Task: estimate the r2SCAN+D3(BJ) result for neutral antisite niobium on the tin sublattice (4-fold site) in Nb4Pt5Sn5 (space group I-4) (28 atoms per supercell).
Answer: net spin moment of the cell 1 μB and largest spin moment on one atom 0.387 μB

Task: estimate the DFT (PBEsol) result for a neutral vacancy on the indium sublattice (site 2 of 6) in In6GaAlN8 (space group Cm) (32 atoms per supercell).
Answer: net spin moment of the cell 2.969 μB and largest spin moment on one atom 0.593 μB

Task: estimate the vdW-DF2 result for Ag substituting for Mg in Cs3MgH5 (space group I4/mcm) (1 in 4) (remark: doubtful: the moment doesn't fit the electron count, so bands are partly filled on this k-mesh).
Answer: net spin moment of the cell 0.889 μB and largest spin moment on one atom 0.203 μB

Q: What does r2SCAN+rVV10 give for a neutral Se-on-Ag antisite (site 2 of 2) in K2Ag2TiSe4 (space group C222) (36-atom cell)?
A: The net spin moment of the cell is 1 μB and the largest spin moment on one atom is 0.186 μB.